First-principles data

| compound | space group | case | theory | net spin moment [μB/atom] |
|---|---|---|---|---|
| GdB12 | Fm-3m | - | r2SCAN+rVV10 | 0.53 |
| spinel CrTiCuS4 | Imma, orthorhombic | - | LDA | 0.39 |
| Al3FeCo2Ni2 | I4mm | - | PBE | 0.64 |
| Cr2SeTe | P4mm | - | PBE | 0.14 |
| MnPtSb | F-43m | (110) surface, 8.8 Å film | BLYP | 1.34 |
| MnSb | - | (11-20)-oriented slab, about 8 Å thick, with Ti for the outermost Mn | PBEsol | 0.92 |
| (100)-oriented FeTl2GeTe4 surface | I-42m, tetragonal | 4.1 Å film | PBE | 0.52 |
| PtNi | - | (100)-oriented slab, about 9 Å thick ({111} on the underlying cubic axes) | PBE | 0.57 |
| Ni2Co3Ir | P-3m1, trigonal | - | PBEsol | 1.09 |
| Cu2Sb-type MnAlGe | P4/nmm | (001) surface, 17.5 Å film | PW91 | 0.68 |
| (100)-oriented MnTaSi4 surface | C2/m, monoclinic | 3.9 Å film | PBE | 0.33 |
| ZnMn3F8 | P2/m, monoclinic | - | PBE+U | 1.25 |